Computed values

cadmium stannate (#55)
functional: optB88-vdW
formation energy per atom: -1.52 eV/atom

TaWS4 (#164)
functional: r2SCAN+D3(BJ)
formation energy per atom: -1.10 eV/atom

PtCrSb2 (#164)
functional: DFT (PBE)
remark: doubtful: it includes the strain energy of another functional's geometry
formation energy per atom: -0.11 eV/atom

Zr4Al2SbP (#6)
functional: DFT (PBEsol)
formation energy per atom: -0.77 eV/atom

YInGa4Al2N8 (#8)
functional: PBE+D2
remark: doubtful: it includes the strain energy of another functional's geometry
formation energy per atom: -0.80 eV/atom

Li2BaMgAsPO8 (#143)
functional: DFT (PBEsol)
formation energy per atom: -2.43 eV/atom

Al4PAs2Sb (#65)
functional: DFT (PBEsol)
formation energy per atom: -0.19 eV/atom

BiSbTeSe2 (#160)
functional: PET-OMat-S+D3(BJ) (machine-learned potential)
formation energy per atom: -0.30 eV/atom